DFT results

GFN1-xTB (tight binding) gives VTi3C4 [I4/mmm] a wavenumber of the lowest-lying optical phonon at the Brillouin zone centre (negative if imaginary) of 248.0 cm-1.